Compound; Case; Theory; Remark; Result
bare Re(0001); ordered monolayer of the amine C18H39N (R-NH2 → RNH2*, R = octadecyl), 4.36 molecules per nm², 2 per cell; rev-vdW-DF2; -; "n(gauche) for the tail bonds 0 per cell; avg. no. of bonds to substrate 1 per molecule; mean bond length between adsorbate N and surface Re 2.33 Å"
pristine RuO2(110); ordered monolayer of the carboxylic acid C13H26O2 (R-COOH → RCOO* + H*, R = dodecyl, H* on a surface anion), 3.4 molecules per nm², 2 per cell; rev-vdW-DF2; "r2SCAN+rVV10's magnetism here may be an artefact; without spin, though the layer may be magnetic"; "n(gauche) for the tail bonds 0 per cell; avg. no. of bonds to substrate 1.5 per molecule; mean bond length between adsorbate O and surface Ru 2.08 Å"
bare rutile TiO2(110); ordered monolayer of the phosphonic acid C11H25O3P (R-PO(OH)2 → RPO3H* + H*, R = undecyl, H* on a surface anion), 2.61 molecules per nm², 1 per cell; rev-vdW-DF2; sensitive to the slab's thickness; "n(gauche) for the tail bonds 0 per cell; avg. no. of bonds to substrate 2 per molecule; mean bond length between adsorbate O and surface Ti 2.04 Å"
bare Au(111) surface; ordered monolayer of the phosphonic acid C12H24F3O3P (R-PO(OH)2 → RPO3H* + ½ H2, R = 12,12,12-trifluorododecyl), 4.58 molecules per nm², 1 per cell; rev-vdW-DF2; without the herringbone reconstruction; "n(gauche) for the tail bonds 0 per cell; avg. no. of bonds to substrate 2 per molecule; mean bond length between adsorbate O and surface Au 2.28 Å"
pristine GaN(10-10); ordered monolayer of the carboxylic acid C12H22O2 (R-COOH → RCOO* + H*, R = undec-10-enyl, H* on a surface anion), 4.06 molecules per nm², 2 per cell; rev-vdW-DF2; -; "n(gauche) for the tail bonds 0 per cell; avg. no. of bonds to substrate 1.5 per molecule; mean bond length between adsorbate O and surface Ga 1.95 Å"
pristine RuAl(110); ordered monolayer of the alkyne C12H5F17 (R-C≡CH → RCC* + ½ H2, R = 1H,1H,2H,2H-perfluorodecyl), 2.66 molecules per nm², 1 per cell; rev-vdW-DF2; r2SCAN+rVV10's magnetism here may be an artefact; "n(gauche) for the tail bonds 0 per cell; avg. no. of bonds to substrate 6 per molecule; mean bond length between adsorbate C and surface Al 2.06 Å; mean bond length between adsorbate C and surface Ru 2.14 Å"
bare Pt(111); ordered monolayer of the alkyne C6H10 (R-C≡CH → RCC* + ½ H2, R = butyl), 5 molecules per nm², 1 per cell; rev-vdW-DF2; -; "n(gauche) for the tail bonds 0 per cell; avg. no. of bonds to substrate 5 per molecule; mean bond length between adsorbate C and surface Pt 2.08 Å"
Ge(111), with one H on each top Ge atom; ordered monolayer of the alkyne C12H5F17 (Ge-H* + R-C≡CH → Ge-CH=CHR*, R = 1H,1H,2H,2H-perfluorodecyl), 3.61 molecules per nm², 2 per cell; rev-vdW-DF2; -; "n(gauche) for the tail bonds 0 per cell; avg. no. of bonds to substrate 1 per molecule; mean bond length between adsorbate C and surface Ge 1.96 Å"
bare Ir(111); ordered monolayer of the carboxylic acid C12H24O2 (R-COOH → RCOO* + ½ H2, R = undecyl), 5.24 molecules per nm², 1 per cell; rev-vdW-DF2; -; "n(gauche) for the tail bonds 0 per cell; avg. no. of bonds to substrate 2 per molecule; mean bond length between adsorbate O and surface Ir 2.12 Å"
bare rutile GeO2(110); ordered monolayer of the carboxylic acid C9H18O2 (R-COOH → RCOO* + H*, R = octyl, H* on a surface anion), 3.74 molecules per nm², 2 per cell; rev-vdW-DF2; sensitive to the slab's thickness; "n(gauche) for the tail bonds 0 per cell; avg. no. of bonds to substrate 1.5 per molecule; mean bond length between adsorbate O and surface Ge 2.01 Å"
bare Pd(111) surface; ordered monolayer of the amine C4H11N (R-NH2 → RNH2*, R = butyl), 4.36 molecules per nm², 2 per cell; rev-vdW-DF2; r2SCAN+rVV10's magnetism here may be an artefact; "n(gauche) for the tail bonds 0 per cell; avg. no. of bonds to substrate 1 per molecule; mean bond length between adsorbate N and surface Pd 2.18 Å"
bare Mo(110) surface; ordered monolayer of the carboxylic acid C7H5F9O2 (R-COOH → RCOO* + ½ H2, R = 1H,1H,2H,2H-perfluorohexyl), 2.86 molecules per nm², 1 per cell; rev-vdW-DF2; a carboxylate has bent over, and binds through its carbon too; "n(gauche) for the tail bonds 0 per cell; avg. no. of bonds to substrate 6 per molecule; mean bond length between adsorbate O and surface Mo 2.17 Å; mean bond length between adsorbate C and surface Mo 2.46 Å"
pristine (1-102) face of the α polymorph of Al2O3; ordered monolayer of the carboxylic acid C13H26O2 (R-COOH → RCOO* + H*, R = dodecyl, H* on a surface anion), 4.11 molecules per nm², 1 per cell; rev-vdW-DF2; -; "n(gauche) for the tail bonds 0 per cell; avg. no. of bonds to substrate 2 per molecule; mean bond length between adsorbate O and surface Al 1.92 Å"
bare Al(111) surface; ordered monolayer of the carboxylic acid C13H23F3O2 (R-COOH → RCOO* + ½ H2, R = 12,12,12-trifluorododecyl), 3.63 molecules per nm², 1 per cell; rev-vdW-DF2; -; "n(gauche) for the tail bonds 0 per cell; avg. no. of bonds to substrate 2 per molecule; mean bond length between adsorbate O and surface Al 1.92 Å"
pristine TiN(100); ordered monolayer of the alkyne C12H5F17 (R-C≡CH → RCC* + ½ H2, R = 1H,1H,2H,2H-perfluorodecyl), 3.2 molecules per nm², 2 per cell; rev-vdW-DF2; -; "n(gauche) for the tail bonds 0 per cell; avg. no. of bonds to substrate 1 per molecule; mean bond length between adsorbate C and surface Ti 2.09 Å"
pristine AlN(10-10); ordered monolayer of the carboxylic acid C13H26O2 (R-COOH → RCOO* + H*, R = dodecyl, H* on a surface anion), 4.32 molecules per nm², 2 per cell; rev-vdW-DF2; -; "n(gauche) for the tail bonds 0 per cell; avg. no. of bonds to substrate 1.5 per molecule; mean bond length between adsorbate O and surface Al 1.84 Å"
hydroxylated monoclinic HfO2(001) with 7.6 bridging OH per nm²; ordered monolayer of the silanetriol C18H40O3Si (O-H* + R-Si(OH)3 → O-Si(OH)2R* + H2O, R = octadecyl), 3.79 molecules per nm², 1 per cell; rev-vdW-DF2; the silanes aren't cross-linked; "n(gauche) for the tail bonds 0 per cell; avg. no. of bonds to substrate 3 per molecule; mean bond length between adsorbate Si and surface O 1.80 Å; bond length between the molecule's anchoring O atom and the substrate Hf 2.25 Å"
bare Ag(111) surface; ordered monolayer of the phosphonic acid C11H26NO3P (R-PO(OH)2 → RPO3H* + ½ H2, R = 11-aminoundecyl), 3.97 molecules per nm², 2 per cell; rev-vdW-DF2; -; "n(gauche) for the tail bonds 0 per cell; avg. no. of bonds to substrate 3 per molecule; mean bond length between adsorbate O and surface Ag 2.38 Å"
bare WC(0001), ending in W; ordered monolayer of the carboxylic acid C11H5F17O2 (R-COOH → RCOO* + ½ H2, R = 1H,1H,2H,2H-perfluorodecyl), 2.28 molecules per nm², 1 per cell; rev-vdW-DF2; a carboxylate has bent over, and binds through its carbon too; "n(gauche) for the tail bonds 0 per cell; avg. no. of bonds to substrate 5 per molecule; mean bond length between adsorbate O and surface W 2.02 Å; mean bond length between adsorbate C and surface W 2.52 Å"
bare TiC(100); ordered monolayer of the phosphonic acid C4H11O3P (R-PO(OH)2 → RPO3H* + ½ H2, R = butyl), 4.29 molecules per nm², 2 per cell; rev-vdW-DF2; -; "n(gauche) for the tail bonds 0 per cell; avg. no. of bonds to substrate 2 per molecule; mean bond length between adsorbate O and surface Ti 2.06 Å"
unmodified WO3(001) in the monoclinic phase; ordered monolayer of the thiol C11H25NS (R-SH → RS* + H*, R = 11-aminoundecyl, H* on a surface anion), 1.84 molecules per nm², 1 per cell; rev-vdW-DF2; protons moved, so the layer isn't quite the equation's product; "n(gauche) for the tail bonds 0 per cell; avg. no. of bonds to substrate 1 per molecule; bond length between the molecule's anchoring S atom and the substrate W 2.81 Å"
bare Rh(111) surface; ordered monolayer of the phosphonic acid C11H26NO3P (R-PO(OH)2 → RPO3H* + ½ H2, R = 11-aminoundecyl), 4.6 molecules per nm², 2 per cell; rev-vdW-DF2; -; "n(gauche) for the tail bonds 0 per cell; avg. no. of bonds to substrate 2 per molecule; mean bond length between adsorbate O and surface Rh 2.12 Å"
bare hexagonal La2O3(0001); ordered monolayer of the thiol C8H18S (R-SH → RS* + H*, R = octyl, H* on a surface anion), 2.99 molecules per nm², 2 per cell; rev-vdW-DF2; includes a rearrangement of the surface; "n(gauche) for the tail bonds 0 per cell; avg. no. of bonds to substrate 3 per molecule; mean bond length between adsorbate S and surface La 3.10 Å"
clean θ-TaN(0001) slab terminated in Ta; ordered monolayer of the thiol C10H5F17S (R-SH → RS* + ½ H2, R = 1H,1H,2H,2H-perfluorodecyl), 3.36 molecules per nm², 1 per cell; rev-vdW-DF2; -; "n(gauche) for the tail bonds 0 per cell; avg. no. of bonds to substrate 3 per molecule; mean bond length between adsorbate S and surface Ta 2.55 Å"